Relaxed structures from a DFT study of B on Ga's site next to Mn on Ga's site in GaN (P63mc)

They can include metastable forms, forms that only their symmetry keeps from distorting, and reference structures, such as a clean host or a free molecule. Many lattices were held, and may come from another functional. Learned potentials proposed many of the starting structures, and made any amorphous part.

A supercell with the defect (1 B, 76 Ga, 1 Mn and 78 N atoms, charge +2, net moment 2 μB), relaxed in HSE06:
156
Lattice="11.1438 -2.7574 5.1846 -1.592 -8.2721 10.3692 6.3679 -5.5148 -10.3692" pbc="T T T"
N 7.883 -6.17 -8.277
Ga 6.32 -7.357 -7.744
N 6.347 -7.373 -5.805
N 9.55 -7.345 -5.815
N 12.749 -7.348 -5.826
N 4.749 -4.61 -5.806
Ga 6.357 -9.213 -5.175
Ga 4.757 -6.448 -5.163
Ga 7.943 -6.448 -5.223
Ga 11.152 -6.431 -5.196
N 7.956 -6.422 -3.27
N 6.373 -3.687 -3.266
N 6.37 -9.205 -3.206
N 9.551 -9.188 -3.229
N 12.735 -9.188 -3.233
N 15.896 -9.21 -3.22
N 4.775 -6.437 -3.217
N 11.154 -6.43 -3.247
N 3.183 -3.662 -3.213
Ga 4.778 -10.131 -2.569
Ga 7.97 -10.122 -2.639
Ga 11.149 -10.104 -2.602
Ga 14.306 -10.128 -2.585
Ga 6.371 -7.352 -2.604
Ga 12.742 -7.351 -2.593
Ga 15.898 -7.4 -2.558
Ga 9.553 -7.341 -2.616
Ga 4.774 -4.594 -2.596
Ga 7.957 -4.596 -2.604
N 9.542 -7.356 -0.656
N 7.953 -4.592 -0.651
N 11.13 -4.59 -0.659
N 6.487 -12.8 -0.602
N 4.786 -10.16 -0.592
N 7.988 -10.198 -0.624
N 11.155 -10.101 -0.646
N 14.32 -10.123 -0.631
N 3.19 -7.371 -0.626
N 6.379 -7.375 -0.645
N 12.73 -7.346 -0.638
N 4.77 -4.587 -0.638
N 3.149 -1.805 -0.592
Ga 14.328 -11.959 0.007
Mn 8 -11.925 0.001
Ga 11.178 -11.914 0.007
Ga 3.185 -9.208 0.016
Ga 6.345 -9.196 0.008
Ga 9.597 -9.174 0.003
Ga 12.748 -9.18 0.005
Ga 4.775 -6.433 -0.004
Ga 7.959 -6.431 -0.003
Ga 11.141 -6.422 -0.005
Ga 14.313 -6.426 0.016
Ga 3.174 -3.667 0.011
Ga 6.362 -3.673 -0.004
Ga 9.547 -3.677 0.004
Ga 4.825 -11.981 0.088
Ga 1.589 -0.863 0.088
N 8.132 -11.846 1.684
N 9.543 -14.697 1.944
N 11.18 -11.94 1.946
N 6.364 -9.202 1.946
N 9.577 -9.162 1.942
N 7.956 -6.433 1.948
N 6.36 -3.671 1.948
N 14.346 -11.959 1.966
N 3.228 -9.253 1.97
N 12.747 -9.185 1.958
N 1.605 -6.442 1.96
N 4.769 -6.421 1.95
N 11.151 -6.413 1.957
N 9.553 -3.675 1.965
N 3.154 -3.607 1.966
N 4.968 -12.149 2.092
Ga 7.976 -10.046 2.55
Ga 9.612 -12.88 2.551
Ga 12.759 -12.876 2.597
Ga 4.825 -10.181 2.628
Ga 11.161 -10.099 2.594
Ga 14.33 -10.118 2.603
Ga 3.2 -7.38 2.588
Ga 6.36 -7.339 2.588
Ga 9.56 -7.324 2.593
Ga 12.737 -7.348 2.6
Ga 1.595 -4.593 2.595
Ga 4.757 -4.571 2.588
Ga 7.953 -4.593 2.59
Ga 11.149 -4.58 2.611
Ga 3.152 -1.758 2.624
Ga 6.374 -1.843 2.591
B 5.948 -13.112 2.764
N 6.272 -12.924 4.249
N 9.53 -12.865 4.486
N 12.736 -12.874 4.549
N 7.951 -10.13 4.485
N 11.146 -10.111 4.54
N 3.191 -7.364 4.544
N 6.369 -7.357 4.539
N 9.557 -7.346 4.546
N 1.589 -4.595 4.549
N 4.774 -4.591 4.544
N 7.962 -4.594 4.544
N 14.38 -15.623 4.583
N 1.585 -10.11 4.552
N 4.774 -10.123 4.559
N 12.737 -7.351 4.555
N 11.173 -4.556 4.585
Ga 7.916 -11.974 5.069
Ga 1.592 -6.441 5.149
Ga 12.754 -14.707 5.188
Ga 4.754 -11.962 5.15
Ga 11.138 -11.948 5.17
Ga 3.176 -9.196 5.187
Ga 6.368 -9.193 5.172
Ga 9.554 -9.196 5.168
Ga 12.742 -9.195 5.189
Ga 4.779 -6.433 5.174
Ga 7.96 -6.434 5.183
Ga 11.152 -6.425 5.19
Ga 3.184 -3.678 5.178
Ga 6.369 -3.675 5.182
Ga 9.544 -3.684 5.198
N 7.933 -11.967 7.043
N 12.768 -14.714 7.142
N 11.146 -11.958 7.123
N 6.369 -9.198 7.121
N 9.55 -9.197 7.12
N 1.598 -6.433 7.112
N 4.777 -6.433 7.141
N 7.957 -6.443 7.137
N 11.153 -6.414 7.144
N 3.176 -9.189 7.158
Ga 9.538 -12.863 7.746
Ga 7.956 -10.129 7.745
Ga 0.019 -7.342 7.744
Ga 3.182 -7.343 7.728
Ga 12.739 -12.875 7.782
Ga 1.576 -10.101 7.799
Ga 4.779 -10.117 7.756
Ga 11.143 -10.117 7.764
Ga 6.37 -7.364 7.769
Ga 9.549 -7.359 7.772
N 4.759 -10.093 9.719
N 7.953 -10.121 9.709
N 11.138 -10.115 9.722
N 6.354 -7.36 9.727
N 9.545 -7.366 9.731
N 3.122 -7.283 9.744
Ga 11.134 -11.949 10.362
Ga 3.17 -9.206 10.374
Ga 6.37 -9.199 10.366
Ga 9.545 -9.204 10.36
N 11.143 -11.934 12.335
N 6.378 -9.199 12.327
N 9.561 -9.201 12.334
Ga 7.972 -10.115 12.98
